Simulation summary

[DFT (PBEsol)] N-doped m-HfO2 (P21/c), 3.12% of anion sites substituted, with 1.56% compensating O vacancies, constrained to polar-phase (001) (ε_biaxial = 0%), own most stable orientation, Hf32O61N2 per cell (remark: not checked against measurements): direction-averaged clamped-strain static permittivity = 18.2, static permittivity normal to the film at fixed strain, with its long axis along the film's normal and its twofold axis in the film's plane = 15.6, mean electronic dielectric constant = 5.05, lowest principal clamped static permittivity ε^S = 15.3, intermediate principal static dielectric constant at constant strain = 19.5, ε_max^S (static, largest principal value) = 19.7
[r2SCAN meta-GGA] tetragonal (P42/nmc) HfO2 with Y on 6.25% of the cation sites and P on 6.25% of the cation sites, stress-free, one quasi-random Hf28Y2P2O64 cell (remark: the same calculation in r2SCAN+rVV10 missed its lab check; the tetragonal cell is distorted, and is tetragonal only on average): direction-averaged clamped-strain static permittivity = 30.7, lowest principal clamped static permittivity ε^S = 22.5, intermediate principal static dielectric constant at constant strain = 33.6, ε_max^S (static, largest principal value) = 36.1
[DFT-LDA] ZrO2:Eu (Pca2₁, 12.5% cation-site substitution, 3.12% of O sites vacant for charge balance), zero pressure, one Zr28Eu4O62 SQS (remark: a more distorted form of the stress-free polar phase is lower): direction-averaged clamped-strain static permittivity = 35.1, static dielectric tensor component ε11 at fixed strain, with 1 along the long axis a = 21.0, εb at fixed strain (static) = 27.5, static relative permittivity εr along the polar c-axis at constant strain = 56.8
[r2SCAN meta-GGA] polar orthorhombic (Pca21) HfO2 with Y on 6.25% of the cation sites and W on 3.12% of the cation sites, stress-free, one quasi-random Hf29Y2WO64 cell: direction-averaged clamped-strain static permittivity = 22.6, static dielectric tensor component ε11 at fixed strain, with 1 along the long axis a = 19.8, εb at fixed strain (static) = 25.0, static relative permittivity εr along the polar c-axis at constant strain = 23.1
[DFT (PBEsol)] P42/nmc tetragonal ZrO2 containing 12.5% scandium and 6.25% molybdenum on the metal sites, zero pressure, one Zr26Sc4Mo2O64 SQS (remark: the same calculation in r2SCAN+rVV10 missed its lab check): direction-averaged clamped-strain static permittivity = 39.5, lowest principal clamped static permittivity ε^S = 24.7, intermediate principal static dielectric constant at constant strain = 43.7, ε_max^S (static, largest principal value) = 50.1
[DFT-LDA] HfO2 in the tetragonal P42/nmc structure with La replacing 6.25% of the cations, charge-balanced by vacancies on 1.56% of the O sites, polar-phase (001) in-plane lattice, ε∥ = 0%, this phase in its lowest-energy epitaxial orientation, single quasirandom Hf30La2O63 supercell (remark: the same calculation in r2SCAN+rVV10 missed its lab check; the tetragonal cell is distorted, and is tetragonal only on average): direction-averaged clamped-strain static permittivity = 28.5, out-of-plane static permittivity at constant strain, with the four-fold axis perpendicular to the film = 24.0, lowest principal clamped static permittivity ε^S = 23.8, intermediate principal static dielectric constant at constant strain = 24.0, ε_max^S (static, largest principal value) = 37.6
[DFT-LDA] rock-salt CaO supercell with 1 of its 16 Ca atoms replaced by Sr, stress-free, space group Im-3m, pseudocubic axes a ≤ b ≤ c, single domain at 0 K and fixed strain (remark: the same calculation in r2SCAN+rVV10 missed its lab check): average static permittivity ⟨εs⟩ = 15.6, total (electronic + ionic) dielectric constant along a = 15.6, static dielectric tensor component εbb = 15.6, static relative permittivity along the c axis = 15.6
[DFT-LDA] perovskite SrZrO3 with 2 In substituting for Zr and 1 O vacancy per 8 formula units, most stable configuration found, fully relaxed, Pm symmetry, pseudocubic a ≤ b ≤ c, clamped single-domain values at 0 K (remark: the same calculation in r2SCAN+rVV10 missed its lab check): average static permittivity ⟨εs⟩ = 26.3, total (electronic + ionic) dielectric constant along a = 30.0, static dielectric tensor component εbb = 24.2, static relative permittivity along the c axis = 24.8
[DFT (PBEsol)] anatase TiO2 with 1 La for Ti and 1 Cl for O in 16 formula units, lowest arrangement found, stress-free, space group P1, the ideal anatase cell's axes a ≤ b, single domain at 0 K and fixed strain (remark: the same calculation in r2SCAN+rVV10 missed its lab check; the cell is polar, so this may be a frozen ferroelectric's response): average static permittivity ⟨εs⟩ = 39.9, total (electronic + ionic) dielectric constant along a = 47.6, static dielectric tensor component εbb = 47.8, static relative permittivity along the c axis = 24.2
[DFT (PBEsol)] anatase TiO2 with 1 In for Ti and 1 Ta for Ti in 16 formula units, lowest arrangement found, stress-free, space group Pm, the ideal anatase cell's axes a ≤ b, single domain at 0 K and fixed strain (remark: the same calculation in r2SCAN+rVV10 missed its lab check; functionals disagree on whether it's polar; the cell is polar, so this may be a frozen ferroelectric's response): average static permittivity ⟨εs⟩ = 57.3, total (electronic + ionic) dielectric constant along a = 69.3, static dielectric tensor component εbb = 75.8, static relative permittivity along the c axis = 26.7
[HSE06 hybrid DFT] ZrO2 in the tetragonal P42/nmc structure with Tb replacing 18.8% of the cations, charge-balanced by vacancies on 4.69% of the O sites, zero pressure, one Zr26Tb6O61 SQS (remark: the same calculation in r2SCAN+rVV10 missed its lab check; the tetragonal cell is distorted, and is tetragonal only on average; nearer to cubic than to tetragonal): direction-averaged clamped-strain static permittivity = 33.0, lowest principal clamped static permittivity ε^S = 29.3, intermediate principal static dielectric constant at constant strain = 33.3, ε_max^S (static, largest principal value) = 36.4
[r2SCAN meta-GGA] Hf0.5Zr0.5O2 in the tetragonal P42/nmc structure with Ag replacing 6.25% of the cations, charge-balanced by vacancies on 4.69% of the O sites, zero pressure, one Hf15Zr15Ag2O61 SQS (remark: the same calculation in r2SCAN+rVV10 missed its lab check; the tetragonal cell is distorted, and is tetragonal only on average): direction-averaged clamped-strain static permittivity = 29.2, lowest principal clamped static permittivity ε^S = 25.2, intermediate principal static dielectric constant at constant strain = 28.8, ε_max^S (static, largest principal value) = 33.6